Calculated properties

Crystal; Space group; System; Method; Result
InGa3Se3S; P3m1; Ga-site Zn (next to 1 In and 3 Se), 1 of 12 replaced; DFT-LDA; "calculated widest gap in the density of states around E_F 0.204 eV; calculated E_gap (HOMO-LUMO) 0.000 eV"
SnSi2Ge3(11-20) slab; P3m1; 6.0 Å film with H-terminated surfaces; WC; electron affinity (EA) 3.08 eV